Calculated properties

formula	space group	system	method	result
elpasolite Cs2KAlF6	Fm-3m	-	the Bethe-Salpeter equation (on r2SCAN's bands)	S1 exciton binding energy (BSE) 1.412 eV; E(first bright exciton) − E(S1) 251 meV; total oscillator strength f_tot of the first bright exciton 16.92 per nm³; oscillator strength of the first bright exciton along its strongest polarization direction 16.9 per nm³; exciton singlet–triplet splitting 239.2 meV
orthorhombic ScSeCl	Pmmn	-	the Bethe-Salpeter equation (on r2SCAN's bands)	S1 exciton binding energy (BSE) 0.288 eV
triclinic HgSeO2F	P-1	-	the Bethe-Salpeter equation (on r2SCAN's bands)	S1 exciton binding energy (BSE) 0.931 eV; E(first bright exciton) − E(S1) 0.000 meV; total oscillator strength f_tot of the first bright exciton 5.02 per nm³; oscillator strength of the first bright exciton along its strongest polarization direction 15.1 per nm³; exciton singlet–triplet splitting 666.7 meV
double perovskite Ba2MgWO6	Fm-3m	-	the Bethe-Salpeter equation (on r2SCAN's bands)	S1 exciton binding energy (BSE) 1.100 eV; E(first bright exciton) − E(S1) 614 meV; total oscillator strength f_tot of the first bright exciton 1.68 per nm³; oscillator strength of the first bright exciton along its strongest polarization direction 1.7 per nm³; exciton singlet–triplet splitting 350.7 meV
triclinic (HF)3(NF3)	P1	gap: HSE06	the Bethe-Salpeter equation (on r2SCAN's bands)	S1 exciton binding energy (BSE) 5.502 eV; E(first bright exciton) − E(S1) 0.000 meV; total oscillator strength f_tot of the first bright exciton 0.28 per nm³; oscillator strength of the first bright exciton along its strongest polarization direction 0.8 per nm³; exciton singlet–triplet splitting 1857.6 meV
monoclinic K2GaSbSe4	C2	-	the Bethe-Salpeter equation (on r2SCAN's bands)	S1 exciton binding energy (BSE) 0.191 eV; E(first bright exciton) − E(S1) 0.000 meV; splitting between the lowest singlet and the first non-dark singlet 0.000 meV; total oscillator strength f_tot of the first bright exciton 0.10 per nm³; oscillator strength of the first bright exciton along its strongest polarization direction 0.3 per nm³
Cu2ZrBr6	P-3	-	the Bethe-Salpeter equation (on r2SCAN's bands)	S1 exciton binding energy (BSE) 0.648 eV; E(first bright exciton) − E(S1) 0.000 meV; total oscillator strength f_tot of the first bright exciton 0.79 per nm³; exciton singlet–triplet splitting 38.0 meV
monoclinic BPO4	Cm	gap: G0W0	the Bethe-Salpeter equation (on r2SCAN's bands)	S1 exciton binding energy (BSE) 1.161 eV; exciton singlet–triplet splitting 214.8 meV
rhombohedral SrHfZrSnO6	R3	-	the Bethe-Salpeter equation (on r2SCAN's bands)	S1 exciton binding energy (BSE) 0.414 eV; E(first bright exciton) − E(S1) 0.000 meV; total oscillator strength f_tot of the first bright exciton 0.67 per nm³; oscillator strength of the first bright exciton along its strongest polarization direction 1.0 per nm³; exciton singlet–triplet splitting 317.6 meV
orthorhombic ScGe2F7	Immm	-	the Bethe-Salpeter equation (on r2SCAN's bands)	S1 exciton binding energy (BSE) 1.127 eV; E(first bright exciton) − E(S1) 0.000 meV; total oscillator strength f_tot of the first bright exciton 2.52 per nm³; exciton singlet–triplet splitting 1132.4 meV
rhombohedral HfNCl	R-3m	-	the Bethe-Salpeter equation (on r2SCAN's bands)	S1 exciton binding energy (BSE) 0.485 eV; exciton singlet–triplet splitting 43.4 meV
tetragonal rubidium palladium hydride Rb2PdH4	I4/mmm	-	the Bethe-Salpeter equation (on r2SCAN's bands)	S1 exciton binding energy (BSE) 1.579 eV; E(first bright exciton) − E(S1) 397 meV; total oscillator strength f_tot of the first bright exciton 1.57 per nm³; oscillator strength of the first bright exciton along its strongest polarization direction 4.7 per nm³; lowest-exciton singlet-triplet energy gap ΔEST 529.7 meV
tetragonal silver aluminum chloride AgAlCl4	I-4	gap: HSE06	the Bethe-Salpeter equation (on r2SCAN's bands)	S1 exciton binding energy (BSE) 1.517 eV; E(first bright exciton) − E(S1) 0.000 meV; splitting between the lowest singlet and the first non-dark singlet 0.000 meV; total oscillator strength f_tot of the first bright exciton 0.75 per nm³; oscillator strength of the first bright exciton along its strongest polarization direction 2.3 per nm³; exciton singlet–triplet splitting 520.0 meV
KAcS2	Fd-3m	-	the Bethe-Salpeter equation (on r2SCAN's bands)	S1 exciton binding energy (BSE) 0.400 eV; E(first bright exciton) − E(S1) 149 meV; splitting between the lowest singlet and the first non-dark singlet 121 meV; exciton singlet–triplet splitting 80.2 meV
cubic double perovskite Cs2KInCl6	-	-	the Bethe-Salpeter equation (on r2SCAN's bands)	S1 exciton binding energy (BSE) 1.502 eV; E(first bright exciton) − E(S1) 430 meV; total oscillator strength f_tot of the first bright exciton 1.63 per nm³; oscillator strength of the first bright exciton along its strongest polarization direction 1.6 per nm³; exciton singlet–triplet splitting 210.3 meV
monoclinic SbOCl	C2/m	-	the Bethe-Salpeter equation (on r2SCAN's bands)	S1 exciton binding energy (BSE) 0.446 eV; E(first bright exciton) − E(S1) 0.000 meV; total oscillator strength f_tot of the first bright exciton 1.72 per nm³; oscillator strength of the first bright exciton along its strongest polarization direction 5.2 per nm³; exciton singlet–triplet splitting 584.7 meV